Calculations on PdFe4Nb (F-43m, no. 216) with r²SCAN yield a site moments (Nb) of -0.90 μB, a site moments (Fe) of 2.62 μB and a site moments (Pd) of 0.21 μB.
With r²SCAN, we obtain for MnNi15Sn4 (P4/mmm) a site moments (Mn) of 3.60 μB.
Calculations on Li3CeY2S6 (C2/m) with r²SCAN yield a site moments (Ce) of 0.99 μB.
With r²SCAN, we obtain for Mg2Sr6N (Fm-3m, no. 225) a site moments (Mg) of 0.04 μB.
Calculations on NiFeZrSc (F-43m, no. 216) with r²SCAN yield a site moments (Sc) of -0.21 μB, a site moments (Zr) of -0.25 μB, a site moments (Fe) of 1.54 μB and a site moments (Ni) of 0.56 μB.
With r²SCAN, we obtain for Pu3FeK2O12 (C2/m, no. 12) a site moments (Fe) of 3.69 μB.
Calculations on CrSbS (P213) with r²SCAN yield a site moments (Cr) of 2.92 μB, a site moments (Sb) of -0.12 μB and a site moments (S) of -0.06 μB.
With r2SCAN+U+rVV10, we obtain for MnCuCl6 (C2/m, no. 12) a site moments (Cu) of -0.58 μB and a site moments (Mn) of 3.15 μB.
With r2SCAN+U, we obtain for MoCaBaF7 (P21/c, no. 14) a site moments (Mo) of 1.73 μB.
With r2SCAN+U, we obtain for Ni3Na3IO8 (R-3m, no. 166) a site moments (Ni) of 1.69 μB.
With r2SCAN+U, we obtain for ZnCrAsO6 (P42nm) a site moments (Cr) of 1.24 μB.
With r²SCAN, we obtain for FeCaLi3N3 (R-3, no. 148) a site moments (Ca) of 0.04 μB, a site moments (Fe) of 2.16 μB and a site moments (N) of 0.09 μB.